According to r²SCAN, Ca2LuSbO6 (R-3) has a ΔH_f of -2.9 eV atom⁻¹.
According to r2SCAN+rVV10, Sc2SnTe (Cmcm) has a magnetic moment of 0.0 μ_B/atom.